Simulation summary

clean (110) facet of W, reaction [C2H3O2]* + MoO2(acac)2 → acac* + [C2H3O2]MoO2(acac)* (MoO2(acac)2 = bis(acetylacetonato)dioxomolybdenum) at a full inhibitor layer of acetic acid (bound by AcOH → C2H3O2* + ½ H2; 7.4 per nm²), less one molecule per cell,, cell footprint 1.48 nm²; r²SCAN+rVV10 (remark: not checked against measurements; from a constrained structure, not a true saddle; its electronic state is in doubt); energy of the transition state with respect to the separated reactants 5.86 eV; energy barrier with respect to the adsorbed state 6.65 eV
adsorbate-free amorphous Al2O3, reaction Ru(tmm)(CO)3 → RuC7H6O3* (in which its C bonds to the surface's O; Ru(tmm)(CO)3 = tricarbonyl(trimethylenemethane)ruthenium), cell footprint 1.11 nm²; r²SCAN+rVV10 (remark: this method missed its lab check on barriers; one patch of a glass that a learned potential made); energy of the transition state with respect to the separated reactants -0.67 eV
amorphous HfO2 with 6.7 OH per nm², reaction [C4H9S]* + Y(MeCp)3 → MeCp* + [C4H9S]Y(MeCp)2 (Y(MeCp)3 = tris(methylcyclopentadienyl)yttrium) at a full inhibitor layer of butanethiol (bound by BuSH + OH* → C4H9S* + H2O; 3.3 per nm²), 1.19 nm² cell; optB88-vdW//r²SCAN+rVV10 (remark: not checked against measurements; from a constrained structure, not a true saddle; one patch of a glass that a learned potential made); energy of the transition state with respect to the separated reactants 0.16 eV
clean (0001) facet of Ru, reaction [C8H18O3P]H* + Ru(EtCp)2 → [C8H18O3P]Ru(EtCp)* + EtCpH (Ru(EtCp)2 = bis(ethylcyclopentadienyl)ruthenium) at a full inhibitor layer of octylphosphonic acid (bound by OctPO3H2 → PC8H18O3* + ½ H2; 5.7 per nm²), less one molecule per cell,, cell footprint 1.57 nm²; r²SCAN+rVV10 (remark: not checked against measurements; a higher saddle may lie on the way; an inhibitor lifts off the surface, over an unknown barrier; an unconfirmed saddle; the reference layer relaxed to a lower form); energy of the transition state with respect to the separated reactants 3.05 eV; energy barrier with respect to the adsorbed state 3.67 eV
β-Si3N4(0001) with Si-H and NH surface densities of 6.0 and 6.0 nm⁻², reaction Si-H* + MoCl5 → Si-MoCl4* + HCl, cell footprint 1.50 nm²; HSE06-D3(BJ)//r²SCAN+rVV10 (remark: r2SCAN+rVV10 missed its lab check on barriers; an approximate top, which may be no true saddle); energy of the transition state with respect to the separated reactants 0.21 eV
pristine (100) surface of TiN, reaction [C5H7O2]* + Ru(cymene)(chd) → [C5H7O2]Ru(cymene)* + chd (Ru(cymene)(chd) = (1,3-cyclohexadiene)(p-cymene)ruthenium) at a full inhibitor layer of acetylacetone (enol) (bound by Hacac → C5H7O2* + ½ H2; 3.4 per nm²), cell footprint 1.78 nm²; r²SCAN+rVV10 (remark: not checked against measurements; from a constrained structure, not a true saddle); energy of the transition state with respect to the separated reactants 4.69 eV
(2×1)-O/Mo(110) with 1/2 ML of O at 3-fold sites, reaction [C2H6N]* + Ru(EtCp)2 → EtCp* + [C2H6N]Ru(EtCp) (Ru(EtCp)2 = bis(ethylcyclopentadienyl)ruthenium) at a full inhibitor layer of (dimethylamino)trimethylsilane (bound by SiMe3(NMe2) → SiC3H9* + C2H6N*; 1.1 per nm²), cell footprint 1.82 nm²; r²SCAN+rVV10 (remark: not checked against measurements; a structure isn't fully relaxed; from a constrained structure, not a true saddle; the products lie above the transition state); energy of the transition state with respect to the separated reactants 2.39 eV
amorphous SiO2 with 4.1×10¹⁴ OH/cm², reaction AlHMe2 → AlC2H6* + H* (AlHMe2 = hydridodimethylaluminium) at a full inhibitor layer of (dimethylamino)trimethylsilane (bound by SiMe3(NMe2) + H* → SiC3H9* + C2H7N; 2.8 per nm²), cell footprint 1.45 nm²; HSE06-D3(BJ)//r²SCAN+rVV10 (remark: not checked against measurements; one patch of a glass that a learned potential made; the slab has a lower form); energy of the transition state with respect to the separated reactants -0.08 eV; energy barrier with respect to the adsorbed state 0.62 eV; shift of the transition-state energy by the inhibitor, inhibited less uninhibited surface, each at its best site 0.11 eV; ΔE_rxn (separated reactants → adsorbed products) -2.17 eV
(0001)-oriented wurtzite ZnO with a hydroxyl-terminated surface carrying 5.6 bridged OH groups/nm², reaction Ru(EtCp)2 → Ru(EtCp)* + EtCp* (Ru(EtCp)2 = bis(ethylcyclopentadienyl)ruthenium) at a full inhibitor layer of aniline (bound by aniline + OH* → C6H6N* + H2O; 4.9 per nm²), less one molecule per cell,, cell footprint 1.44 nm²; optB88-vdW//r²SCAN+rVV10 (remark: not checked against measurements; a structure isn't fully relaxed; a surface atom is drawn up, over an unknown barrier; from a constrained structure, not a true saddle; the polar slab has an unscreened field); energy of the transition state with respect to the separated reactants 7.80 eV; energy barrier with respect to the adsorbed state 8.69 eV; shift of the transition-state energy by the inhibitor, inhibited less uninhibited surface, each at its best site 7.46 eV
clean (111) facet of Cu, reaction Ru(tmm)(CO)3 → Ru(tmm)(CO)2* + CO* (Ru(tmm)(CO)3 = tricarbonyl(trimethylenemethane)ruthenium) at a full inhibitor layer of butyl(dimethylamino)dimethylsilane (bound by SiMe2(nBu)(NMe2) → SiC8H20N* + ½ H2; 1.3 per nm²), less one molecule per cell,, cell footprint 1.48 nm²; r²SCAN+rVV10 (remark: not checked against measurements); energy of the transition state with respect to the separated reactants -0.78 eV; energy barrier with respect to the adsorbed state 0.41 eV; shift of the transition-state energy by the inhibitor, inhibited less uninhibited surface, each at its best site -0.15 eV; ΔE_rxn (separated reactants → adsorbed products) -1.58 eV
clean (111) facet of Rh, reaction Ru(EtCp)2 → Ru(EtCp)* + EtCp* (Ru(EtCp)2 = bis(ethylcyclopentadienyl)ruthenium) at a full inhibitor layer of butanethiol (bound by BuSH → C4H9S* + ½ H2; 7.0 per nm²), less one molecule per cell,, cell footprint 0.99 nm²; rev-vdW-DF2//r²SCAN+rVV10 (remark: not checked against measurements; a surface atom is drawn up, over an unknown barrier; from a constrained structure, not a true saddle; its electronic state is in doubt; r2SCAN+rVV10's magnetism here may be an artefact; the reference layer relaxed to a lower form); energy of the transition state with respect to the separated reactants 5.08 eV; energy barrier with respect to the adsorbed state 5.71 eV; shift of the transition-state energy by the inhibitor, inhibited less uninhibited surface, each at its best site 7.17 eV
bare Co(0001), reaction Hf(NMe2)4 → Hf(NMe2)3* + NMe2* (Hf(NMe2)4 = tetrakis(dimethylamido)hafnium) at a full inhibitor layer of butanal (bound by butanal → C4H7O* + ½ H2; 6.1 per nm²), less one molecule per cell,, 1.47 nm² cell; optB88-vdW//r²SCAN+rVV10 (remark: not checked against measurements; a structure isn't fully relaxed; from a constrained structure, not a true saddle; the reference layer relaxed to a lower form); energy of the transition state with respect to the separated reactants 2.96 eV; energy barrier with respect to the adsorbed state 3.81 eV
clean (111) facet of Pt, reaction Ru(EtCp)(NC4H4) → C11H12NRu* + H* (by C-H scission; Ru(EtCp)(NC4H4) = (ethylcyclopentadienyl)(pyrrolyl)ruthenium), cell footprint 1.07 nm²; r²SCAN+rVV10 (remark: this method missed its lab check on barriers; its electronic state is in doubt); energy of the transition state with respect to the separated reactants -2.32 eV; largest barrier from a minimum on the path itself 0.88 eV
Si0.5Ge0.5(100)-(2×1), with one H on each dimer atom, reaction MoF6 → MoF5* + F* (opening one of the surface's Si-Ge bonds), 1.22 nm² cell; optB88-vdW//r²SCAN+rVV10 (remark: r2SCAN+rVV10 missed its lab check on barriers; a spin crossing wasn't calculated; from a constrained structure, not a true saddle; its electronic state is in doubt; one random arrangement of the alloy; the path was followed in a higher electronic state); energy of the transition state with respect to the separated reactants 0.21 eV
hexagonal La2O3(0001) surface with a hydroxyl density of 10.0 OH/nm², reaction O-H* + RuO4 → O-RuO3(OH)*, cell footprint 1.20 nm²; r²SCAN+rVV10 (remark: this method missed its lab check on barriers; the slab has a lower form; the surface has many forms, and lower ones may exist); energy of the transition state with respect to the separated reactants -0.52 eV